Simulation summary

SnSi$_{3}$Ge$_{6}$ in Cm, No. 8, under an applied pressure of 4 GPa
functional: LDA
calculated smallest direct gap: 0.469 eV

In$_{6}$P$_{4}$SbAs in Cm, No. 8, biaxially strained by -3% in the (010) plane
functional: r2SCAN0
calculated smallest direct gap: 1.490 eV